Simulation summary

Compound	System	Functional	Remark	Core-level C 1s binding-energy shift (relative to C bonded to H and 2 C in gaseous thiophene, after adding the adsorbate-free surface's work function) [eV]
clean (110) surface of molybdenum	C atom (bonded to H and 2 C, and to Mo of the surface; C-C 1.44 to 1.47 Å, C-surface Mo 2.46 Å) of intact adsorbed thiophene, surface concentration Γ = 0.89 nm⁻²	PBEsol ΔSCF on r²SCAN+rVV10 geometries	not checked against measurements; at best metastable, as a reacted form is lower	-1.06